Simulation summary

Formula; Symmetry; System; Theory; Remark; Result
In3B2AsSb4; R3m, no. 160; -; HSE; doubtful; calculated smallest direct gap 0.411 eV
BaSrAs2; P-6m2, no. 187; -; PET-OMAD-S (machine-learned potential); -; "shear modulus (Hill average) 19.66 GPa; Young's modulus (Hill average) 49.82 GPa; elastic constant C11 64.04 GPa; elastic constant C12 31.31 GPa; elastic constant C13 20.04 GPa; elastic constant C33 54.11 GPa"
Zr2PtS2Se4; P3m1, no. 156; -; HSE; -; calculated smallest direct gap 1.413 eV
Hg3GeO4; P1, no. 1; -; rVV10; -; lowest optical phonon at the zone centre (negative if imaginary) 43.45 cm⁻¹
HgSc2Se4; P-42m; -; PET-OMat-S (machine-learned potential); -; lowest optical phonon at the zone centre (negative if imaginary) 24.97 cm⁻¹
LuZnAsO; R-3m, no. 166; -; GGA-PBEsol; -; "hole mass (harmonic mean over directions) 0.288 m_e; shear modulus (Hill average) 54.89 GPa; Young's modulus (Hill average) 139.8 GPa; elastic constant C11 179.9 GPa; elastic constant C12 72.27 GPa"
Na4BaP2; R-3m, no. 166; -; HSE; without LO-TO splitting; top optical phonon 248 cm⁻¹
ZrTiTe4; C2/m, no. 12; ε_[100] = +2.4%, uniaxial; rVV10; -; volume 30 Å³ per atom
CdSiP2; I-42d; -; PET-OMat-S (machine-learned potential); -; volume 22 Å³ per atom
Re2CoSn3; Cmmm, no. 65; lattice fixed to that of Mn2CoSn3; r²SCAN; -; net moment 0.4 μB per atom
HfMoSe3Te; P3m1, no. 156; -; r2SCAN+rVV10; -; "density 7.358 g/cm³; mean distance to the nearest neighbour 2.640 Å; lattice constant a 3.547 Å; lattice constant c 13.24 Å; mean distance from the Hf site to its 6 nearest neighbours 2.656 Å"
Ca2ScO3Cl; P4/nmm, no. 129; -; MACE-MPA-0 (machine-learned potential); -; lowest optical phonon at the zone centre (negative if imaginary) -120.8 cm⁻¹
SiSSe; Cmmm; -; LDA; -; volume 23 Å³ per atom
Zn3PCl2I; Pm, no. 6; -; GGA-PBEsol; without LO-TO splitting; top optical phonon 393 cm⁻¹
IrIn6; P4/mmm, no. 123; -; HISS; doubtful; density of states within about 0.2 eV of the Fermi level 0.408 states/eV per atom
NaInHfF6; P312; -; HSE; -; calculated smallest direct gap 5.305 eV